Crystal & Symmetry & Case & Method & Result \\
\hline
InAlP2 & P-4m2 & (112) surface & r²SCAN+rVV10 & ionization potential 5.74 eV \\
AlMg$_2$N$_4$Sb & I-4, No. 82 & - & r2SCAN & bulk modulus 147 GPa \\
BiNiRh$_3$Te$_3$Y$_4$ & R3m, No. 160 & temperature: 300 & Boltzmann equation in PET-MAD, on a structure that the potential relaxed and DFT didn't & share of the lattice thermal conductivity that is tunnelling between modes at 300 K by the Boltzmann equation in a learned potential 9.76 %; share of the heat-carrying phonons' scattering that is by four-phonon collisions at 300 K by the Boltzmann equation in a learned potential 11.8 %; free path beyond which half of the heat is carried at 300 K by the Boltzmann equation in a learned potential 16.5 nm; lattice thermal conductivity along a at 300 K by the Boltzmann equation in a learned potential 1.87 W/(m K); lattice thermal conductivity along b at 300 K by the Boltzmann equation in a learned potential 1.87 W/(m K); lattice thermal conductivity along c at 300 K by the Boltzmann equation in a learned potential 2.22 W/(m K) \\
Cu$_3$Mg$_3$Ni$_2$Sb$_5$Sc$_2$ & Imm2, No. 44 & - & r2SCAN & volume 19.2 Å³ per atom \\
AcSSe & Pnma, No. 62 & - & G0W0 with spin-orbit coupling & computed band gap 1.05 eV \\
Ag$_3$Ge$_5$P$_6$ & I-43m, No. 217 & temperature: 900, bands: hse06, carriers: holes, doping: 19 & phonons at Γ and the response to a field (r²SCAN+rVV10) & static permittivity, as AMSET was given it 18.1; polar phonon's effective energy 16 meV \\
AlAsSi$_2$ & R3m, No. 160 & - & r2SCAN & volume 21.7 Å³ per atom \\
Co3Ni2Pt & Cmmm & - & r2SCAN & bulk modulus 222 GPa \\